Simulation summary

At the r2SCAN meta-GGA level, Zr3W3C5 [Cm] (+2% biaxial strain in the (001) plane) shows a volume per atom of 12.9 Å³/atom.
At the MGGAC level, a nanosheet of ordered MoSSe0.5Te0.5 shows a calculated direct band gap of 1.541 eV.